P3Sn [#166] by DFT-PBEsol => density of states within about 0.2 eV of the Fermi energy 0.223 states/eV per atom, GH 28.27 GPa, E_VRH 71.64 GPa, C11 120.9 GPa, C12 37.04 GPa, C13 34.81 GPa
Cu2LaNi [#166] by HSE12s+SOC => density of states within about 0.2 eV of the Fermi energy 0.735 states/eV per atom, mean carrier speed at the Fermi energy 3.265 10⁵ m/s
WC-type ZrS [P-6m2], -2% biaxial strain in the (10-10) plane by DFT-PBEsol => density of states within about 0.2 eV of the Fermi energy 0.135 states/eV per atom, E_strained − E_unstrained 12.71 meV per atom, average in-plane stress (tensile positive) -6.012 GPa
ordered InSn0.5Ge0.5As [#1] by AM05 => density of states within about 0.2 eV of the Fermi energy 0.221 states/eV per atom
PtPdSi4 [P4/mmm] by DFT-r2SCAN => density of states within about 0.2 eV of the Fermi energy 0.234 states/eV per atom
Mo2Nb3W2 [#166] by DFT-PBEsol => density of states within about 0.2 eV of the Fermi energy 0.525 states/eV per atom, GH 98.96 GPa, E_VRH 262.4 GPa, C11 376.3 GPa, C12 177.9 GPa, C13 198.2 GPa
AlCr2Mn3 [#123], (001) biaxial strain, ε = -1.5% by MS-B86bl => density of states within about 0.2 eV of the Fermi energy 0.473 states/eV per atom, E_strained − E_unstrained 9.536 meV per atom, average in-plane stress (tensile positive) -8.574 GPa
BaCdGe [P63/mmc], on the lattice of BaAuGe by OFR2 => density of states within about 0.2 eV of the Fermi energy 0.297 states/eV per atom